DFT results

| Formula | Symmetry | Case | Functional | Remark | Lowest plasmon energy (best-conducting or mean polarization) [eV] |
|---|---|---|---|---|---|
| Mg2Pd4SnSi | P4/mmm, tetragonal | - | r2SCAN, for the best-conducting or the mean polarisation | - | 2.30 |
| B20 PdAl | - | - | r2SCAN, for the best-conducting or the mean polarisation | above a zero of ε1 at 0.62 eV that is too damped to count | 18.89 |
| YIn2Te | P4/mmm, tetragonal | - | r2SCAN+rVV10, for the best-conducting or the mean polarisation | - | 13.38 |
| Li4PtH4 | I4/m, tetragonal | - | r2SCAN+rVV10, for the best-conducting or the mean polarisation | - | 2.33 |
| BaW2P2 | I4/mmm | - | r2SCAN, for the best-conducting or the mean polarisation | - | 18.12 |
| MgAuAl | Pnma | - | r2SCAN, for the best-conducting or the mean polarisation | - | 8.84 |
| MgPdAl | P-62m, hexagonal | - | r2SCAN, for the best-conducting or the mean polarisation | - | 14.84 |
| ThGe | Fm-3m, cubic | - | r2SCAN, for the best-conducting or the mean polarisation | above a zero of ε1 at 0.21 eV that is too damped to count | 11.40 |
| ZrCu4Sn | F-43m, cubic | - | r2SCAN, for the best-conducting or the mean polarisation | - | 14.93 |
| RbSc4Se5 | R3m, rhombohedral | - | r2SCAN+rVV10, for the best-conducting or the mean polarisation | - | 1.82 |
| KNb3S6 | P-3m1, trigonal | wavelength: 555, thickness: 200 | r2SCAN, for the best-conducting or the mean polarisation | above a zero of ε1 at 1.28 eV that is too damped to count | 8.22 |
| RhSi | Pm-3m, cubic | - | r2SCAN, for the best-conducting or the mean polarisation | - | 21.68 |